{"compound": "triclinic Nb5Mo5Si6", "space_group": "P1, no. 1", "system": "V_Si[0] (site 4 of 5), 32-atom supercell", "method": "r2SCAN+SOC", "DOS near E_F (about ±0.4 eV) [states/eV per atom]": 0.573}
{"compound": "hexagonal TaWCN", "space_group": "P-6m2, no. 187", "system": "V_Ta[0], 32-atom supercell", "method": "DFT-HSE06", "DOS near E_F (about ±0.4 eV) [states/eV per atom]": 0.147}
{"compound": "CsKIn2Pb2", "space_group": "P4mm", "system": "neutral Cs interstitial, 24-atom cell", "method": "r2SCAN+rVV10", "remark": "doubtful", "DOS near E_F (about ±0.4 eV) [states/eV per atom]": 0.195}
{"compound": "orthorhombic MoPt2Si3", "space_group": "Pmc21, no. 26", "system": "Cu_Pt (10-fold site), 1-in-8 replacement", "method": "DFT-HSE06", "DOS near E_F (about ±0.4 eV) [states/eV per atom]": 0.202}
{"compound": "tetragonal KLaFe2O6", "space_group": "P4/mmm, no. 123", "system": "V_K[0], 40-atom supercell", "method": "DFT-PBEsol", "DOS near E_F (about ±0.4 eV) [states/eV per atom]": 0.327, "spin polarisation of the electronic states near the Fermi level [%]": -26.40, "total magnetization of the cell [Bohr magnetons]": 24.96, "maximum local spin moment [Bohr magnetons]": 2.426}
{"compound": "orthorhombic Ti5Al3", "space_group": "Fmmm, no. 69", "method": "DFT-PBEsol", "DOS near E_F (about ±0.4 eV) [states/eV per atom]": 1.106}
{"compound": "Ti2S3", "space_group": "P-31c", "system": "neutral Ti vacancy (site 3 of 3), 40-atom cell", "method": "DFT (LDA)", "DOS near E_F (about ±0.4 eV) [states/eV per atom]": 0.610}
{"compound": "rhombohedral BaSrPtZn", "space_group": "R3m, no. 160", "system": "Sr_Pt[0], 28-atom supercell", "method": "DFT-PBEsol", "DOS near E_F (about ±0.4 eV) [states/eV per atom]": 0.805}
{"compound": "Ta3Sn", "space_group": "Pm-3n", "system": "V substituting for Ta, 1 in 24", "method": "DFT-HSE06", "DOS near E_F (about ±0.4 eV) [states/eV per atom]": 0.782}
{"compound": "monoclinic Si6CGe5", "space_group": "Pm, no. 6", "system": "V_Ge[0] (site 5 of 5), 24-atom supercell", "method": "r2SCAN+SOC", "DOS near E_F (about ±0.4 eV) [states/eV per atom]": 0.169}
{"compound": "cubic Ce3AlN", "space_group": "Pm-3m, no. 221", "system": "Pb_Al, 1-in-7 replacement", "method": "MGGAC", "DOS near E_F (about ±0.4 eV) [states/eV per atom]": 0.831, "spin polarisation of the electronic states near the Fermi level [%]": 42.02, "total magnetization of the cell [Bohr magnetons]": 20.38, "maximum local spin moment [Bohr magnetons]": 0.958}
{"compound": "hexagonal Zr6IrSn2", "space_group": "P-62m, no. 189", "system": "In_Sn, 1-in-6 replacement", "method": "DFT (LDA)", "DOS near E_F (about ±0.4 eV) [states/eV per atom]": 1.039}
{"compound": "orthorhombic HfTi5NbN7", "space_group": "Imm2, no. 44", "system": "Mo_Ti (site 5 of 5), 10% Mo doping", "method": "DFT-HSE06", "remark": "doubtful: the cells may differ in a second way, such as a distortion that only some of them made, so their differences needn't come from the stated change", "DOS near E_F (about ±0.4 eV) [states/eV per atom]": 0.252}
{"compound": "monoclinic ordered Hf0.5Zr1.5TaN3", "space_group": "Cm, no. 8", "system": "Cl_N (next to 2 Hf, 2 Ta and 2 Zr), 1-in-18 replacement", "method": "HSEsol", "DOS near E_F (about ±0.4 eV) [states/eV per atom]": 0.283}
{"compound": "trigonal PtNiCuAl3", "space_group": "P3m1, no. 156", "system": "V_Pt[0], 36-atom supercell", "method": "DFT-HSE06", "DOS near E_F (about ±0.4 eV) [states/eV per atom]": 0.204}
{"compound": "monoclinic Mg4LaZn8", "space_group": "C2/m, no. 12", "system": "V_Zn[0] (site 2 of 4), 26-atom supercell", "method": "DFT-PBEsol", "DOS near E_F (about ±0.4 eV) [states/eV per atom]": 0.349}